According to DFT (r2SCAN), ordered Mg0.75Zn0.25O (space group P-43m) has a specific heat at constant volume at 298 K of 0.729 J/g·K.
According to r2SCAN+rVV10, Ba2ZnSnS5 (space group Cmc21) has a specific heat at constant volume at 298 K of 0.338 J/g·K.
According to DFT (r2SCAN), Ca3Ga2N4 (space group C2/c) has a specific heat at constant volume at 298 K of 0.570 J/g·K.
According to DFT (r2SCAN), lithium beryllium silicate (space group Pc) has a specific heat at constant volume at 298 K of 1.06 J/g·K.
At the r2SCAN+rVV10 level, Ag2MgSnTe4 (space group I-42m) shows a specific heat at constant volume at 298 K of 0.222 J/g·K.
According to DFT (r2SCAN), Sr2CuZn2P3 (space group P63/mmc) has a specific heat at constant volume at 298 K of 0.402 J/g·K.
According to DFT (r2SCAN), strontium selenate (space group P21/c) has a specific heat at constant volume at 298 K of 0.486 J/g·K.
According to r2SCAN+rVV10, C5H9NO2PbS (space group P21) has a specific heat at constant volume at 298 K of 0.545 J/g·K.